First-principles data

We ran PBEsol on CoFeMn2Ni2 (space group P3m1) ([11-20], [1-100] shear strain component = +4.5%) and found that its net magnetization is 1.9 Bohr magnetons per atom.
When AuBiF6 (space group Fm-3m) is calculated with TM (remark: doubtful: it includes the strain energy of another functional's geometry), the E_f is -1.6 eV/atom.
We ran r2SCAN+rVV10 on W3MoSe6Te2 (space group Pmm2) (remark: doubtful: it includes the strain energy of another functional's geometry) and found that its E_f is -0.5 eV/atom.
We ran GFN1-xTB (tight binding) on TaW7 (space group P4/mmm) ((100) plane strained biaxially by +2%) and found that its E_strain is 22.91 meV/atom and its half-trace of the in-plane stress tensor (compression negative) is 10.20 GPa.
We ran LDA on HfVSn2S8 (space group P3m1) and found that its density of states within about 0.4 eV of the Fermi energy is 0.258 states/eV per atom, its spin polarization P close to the Fermi level is 72.62 % and its maximum site-projected spin moment is 1.081 Bohr magnetons.
When La4PTe3 (space group I4/mmm) is calculated with PET-OMat-S (machine-learned potential), the E_f is -1.6 eV/atom.
When SbTl3 (space group Pm-3m) is calculated with PBEsol+U, the atomic volume is 29 A^3/atom.
When Cu4Ni (space group P42/m) (pressure: 4 GPa) is calculated with r2SCAN, the atomic volume is 11 A^3/atom.
When Al4Co2CuNi (space group R-3m) is calculated with MACE-MPA-0 (machine-learned potential), the bulk modulus B is 172 GPa.
When Cd5HgS5Te (space group P3m1) (pressure: 4 GPa) is calculated with PBEsol, the atomic volume is 25 A^3/atom.
We ran r2SCAN on MoReSe4 (space group P-6m2) (remark: doubtful: it includes the strain energy of another functional's geometry) and found that its E_f is -0.4 eV/atom.
We ran DD-PBE0 on C22H32Se4 (space group P-1) and found that its theoretical bandgap energy is 3.5 eV.